P-type conduction in Sn(BF4)2 in C2/m was studied in r2SCAN + spin-orbit coupling, where its maximum PF/τ at 300 K equals 14 ×10¹⁰ W/(m K² s), its maximum PF/τ at 600 K equals 25 ×10¹⁰ W/(m K² s) and its maximum PF/τ at 900 K equals 31 ×10¹⁰ W/(m K² s). Within DFT-r2SCAN, PrV2O6(IO3) in Pbcm is found to have an average second-order on-site IFC of Pr atoms of 181 N/m, an average second-order on-site IFC of V atoms of 672 N/m, an average second-order on-site IFC of I atoms of 634 N/m and an average second-order on-site IFC of O atoms of 241 N/m. Within HSE06 + spin-orbit coupling, p-type conduction in YCu2ScO4 in P-3m1 is found to have a Seebeck coefficient α for a doping density of 1e+18/cm³ at 900 K of 873 uV/K, a Seebeck coefficient α for a doping density of 1e+19/cm³ at 900 K of 675 uV/K, a Seebeck coefficient α for a doping density of 1e+20/cm³ at 900 K of 476 uV/K and a Seebeck coefficient α for a doping density of 1e+21/cm³ at 900 K of 277 uV/K. Within DFT-r2SCAN, FrLaF4 in Pnma (for T = 300 K) is found to have a 50% thermal conductivity accumulation frequency of 38 1/cm and a 90% thermal conductivity accumulation frequency of 120 1/cm.